DFT results

At the r2SCAN+rVV10 level, AgInO(AsO4) [P212121] shows a magnetization M of 0.00 Bohr magnetons per atom.
According to PBEsol, Mn2Be [I4/mcm] has a calculated density of 7.15 g cm⁻³, an energy relative to competing phases of 77 meV atom⁻¹ and a DOS(EF) of 0.95 per eV per atom.
According to r2SCAN+U, WIn₃O₆ [P1̄] has a maximum local magnetic moment of 1.52 μB, a μ_0M_s of 0.00 T and a ferromagnetic stabilization energy relative to the lowest competing magnetic order of -73 meV per magnetic atom.
According to r²SCAN, RuBaO₄ [P2₁/c] (remark: not an altermagnet) has a degree of spin polarisation of a current flowing in the best direction of 0.00 %, a maximum altermagnetic splitting ΔE_max of 0.00 eV and a mean altermagnetic band splitting of 0.000 eV.
According to r²SCAN, VMn2C [Pnma] has a calculated density of 7.10 g cm⁻³, an energy relative to competing phases of 200 meV atom⁻¹, an energy of cohesion of 4.81 eV per atom and a DOS(EF) of 0.45 per eV per atom.
According to DD-RSH-CAM with spin-orbit coupling, AlGaB₂O₆ [C2/c] has a calculated band gap Eg of 8.87 eV.
At the r²SCAN level, WTiN₂ [P6₃/mmc] shows a shear elastic modulus of 163 GPa and an elastic modulus of 420 GPa.
According to r2SCAN+rVV10, NbKSe₂ [P2₁/m] has a calculated density of 5.24 g cm⁻³, an energy relative to competing phases of 44 meV atom⁻¹, an energy of cohesion of 4.44 eV per atom and a DOS(EF) of 0.27 per eV per atom.